First-principles data

| Crystal | Space group | Method | Remark | ΔE_f [eV atom⁻¹] |
|---|---|---|---|---|
| La3CoAl3Si2 | P-62m | r²SCAN-L | doubtful: it includes the strain energy of another functional's geometry | -0.59 |
| CrAsS4 | C2/m | optB88-vdW | doubtful: it includes the strain energy of another functional's geometry | -0.43 |
| Lu3Ni2PdPb3 | P-62m | SevenNet-l3i5 (machine-learned potential) | - | -0.48 |
| PdAuIn2 | Fm-3m | DFT (PBEsol) | - | -0.30 |
| Ni6Co3Cu2Al | Immm | OFR2 | doubtful: it includes the strain energy of another functional's geometry | -0.07 |
| BeCd2SeTe2 | I-4m2 | MS0 | - | -0.47 |
| Mg2Au2Ag3 | C2/m | r2SCAN meta-GGA | - | -0.30 |
| ordered Sr0.375Ca0.625 | R-3m | MACE-MPA-0 (machine-learned potential) | - | 0.02 |
| In3AlGa3P2As5 | Cm | r2SCAN meta-GGA | - | -0.44 |
| Mg2TaPt3 | P4/mmm | DFT (PBEsol) | - | -0.76 |
| LiH3Si2O6 | Fdd2 | MACE-MPA-0 (machine-learned potential) | - | -2.22 |
| BaSrAu2Sn2 | Imm2 | PET-MAD-S 1.6 (machine-learned potential) | - | -0.78 |
| CoNbGe2 | P4/nmm | PET-OMat-S (machine-learned potential) | - | -0.31 |
| IrPt4Ni7 | P-3m1 | DFT-LDA | doubtful: it includes the strain energy of another functional's geometry | 0.02 |
| Ti3Ta2C4 | C2/m | HSE06 hybrid DFT | doubtful: it includes the strain energy of another functional's geometry | -0.94 |
| PtCo8 | I4/mmm | PET-OMat-S (machine-learned potential) | - | -0.01 |
| YRhZnCd3 | R3m | r2SCAN meta-GGA | - | -0.28 |
| AgAlSiTe2Se2 | C2 | r²SCAN+D3(BJ) | doubtful: it includes the strain energy of another functional's geometry | -0.43 |
| CsRbLi2Br4 | Imm2 | PBEsol+D3 | - | -1.99 |
| MgNiP | P4/nmm | MACE-MPA-0 (machine-learned potential) | - | -0.57 |
| HgIn2PbICl3 | Cm | r2SCAN meta-GGA | - | -0.89 |
| BaLaNO | Pca21 | HSE06 hybrid DFT | - | -1.94 |
| Pt4SeS7 | Pm | r²SCAN+D3(BJ) | - | -0.49 |
| TaTi3Ru4 | Im-3m | DFT (PBEsol) | - | -0.66 |